Computed values

uncovered W(110) vs. NH₂/NH-terminated amorphous Si₃N₄ (4.3 and 4.3 per nm² respectively), initial uptake of tetrakis(dimethylamido)hafnium after the inhibitor N,N-dimethylaniline (100 Pa; a full layer wherever it stays), precursor at 10 Pa / transition-state theory on rev-vdW-DF2//r2SCAN+rVV10 (no better than guessing on published processes) (remark: this method missed its lab check on sticking probabilities; first steps on ideal surfaces, not a film's selectivity; one patch of a glass that a learned potential made; the slab has a lower form; this approach missed its lab check on selectivity; uptake on W(110) is rough) / base-10 logarithm of the uptake rate on W(110) relative to Si₃N₄ at 150 °C -14.6 / base-10 logarithm of the uptake rate on W(110) relative to Si₃N₄ at 250 °C -11.8 / base-10 logarithm of the uptake rate on W(110) relative to Si₃N₄ at 350 °C -9.9